Simulation summary

Y3RhPt2InGe2 [#38] by DFT (r2SCAN) → g(EF) 0.43 per eV per atom
LiAu5 [Cmmm] by DFT (r2SCAN) → occupation n_5d per Au atom 9.8, mean energy of the filled gold 5d states measured from the Fermi level -4.40 eV
WFe4Al [#216] by DFT (r2SCAN) → first-neighbor distance r(Fe–Fe) 2.37 Å, nearest-neighbour Fe–Al distance 2.78 Å, nearest-neighbour W–Fe distance 2.79 Å
SrMg(SO4)2 [#148] by DFT (r2SCAN) → in-plane (ab) hole effective mass 4.9 mₑ, mh* (∥ c) 20 mₑ
CsYTiSe4 [#11] by r2SCAN+rVV10 → distance to the convex hull 42 meV per atom, E_coh per atom 4.66 eV/atom, crystallographic density Dx 4.46 g/cm^3
FeZn2Ga [#139] by DFT (r2SCAN) → formation energy per atom 0.01 eV/atom
SrCrF5 [#19] by r2SCAN+U → b-axis hole mass mh,b 9.2 mₑ
SrGeOsO6 [#5] by DFT (r2SCAN) → b-axis hole mass mh,b 9.5 mₑ, m* of holes at 4° from the c-axis 9.6 mₑ